Calculated properties

When ZrTiAs (space group I4/mmm) is calculated with SCAN+rVV10, the density of electronic states g(E) within roughly 0.4 eV on either side of the Fermi level is 0.563 states/eV per atom. We ran HLE17 on CSi₃ (space group Cm, monoclinic) and found that its density of electronic states g(E) within roughly 0.4 eV on either side of the Fermi level is 0.039 states/eV per atom. When Al₂ZrZn₃Ir₆ (space group Immm, orthorhombic) ((100) biaxial strain, ε = -1.5%) is calculated with HISS, the density of electronic states g(E) within roughly 0.4 eV on either side of the Fermi level is 0.158 states/eV per atom, the energy difference ΔE with respect to the unstrained lattice is 9.910 meV/atom and the mean in-plane normal stress in the tension-positive convention is -7.918 GPa. When AlPtRuTi (space group I4̄m2, tetragonal) is calculated with rSCAN, the density of electronic states g(E) within roughly 0.4 eV on either side of the Fermi level is 0.304 states/eV per atom. When Ni₄CoFeTa₂ (space group Cmmm, orthorhombic) is calculated with DFT-HSE06 (remark: doubtful: the cell isn't fully relaxed), the density of electronic states g(E) within roughly 0.4 eV on either side of the Fermi level is 0.431 states/eV per atom, the electron spin polarization in an energy window around E_F is -44.26 %, the maximum local spin moment is 3.186 μ_B and the alloy formation enthalpy from the I4/mmm parent compounds TaCoNi₂ and TaFeNi₂ is -72.54 meV/atom. We ran DFT-HSE06 on Rh₃SmC (space group Pm3̄m, cubic) and found that its density of electronic states g(E) within roughly 0.4 eV on either side of the Fermi level is 0.900 states/eV per atom, its electron spin polarization in an energy window around E_F is 82.89 % and its maximum local spin moment is 5.270 μ_B. We ran DFT-r2SCAN on V₄Si₃Ge (space group R3, rhombohedral) and found that its density of electronic states g(E) within roughly 0.4 eV on either side of the Fermi level is 0.551 states/eV per atom, its highest Γ-point phonon frequency of the simulation cell is 460.2 cm-1 and its alloy formation enthalpy from the P213 parent compounds VGe and VSi is 8.186 meV/atom. When MgSi (space group Pnma, orthorhombic) is calculated with r2SCAN-L, the density of electronic states g(E) within roughly 0.4 eV on either side of the Fermi level is 0.267 states/eV per atom.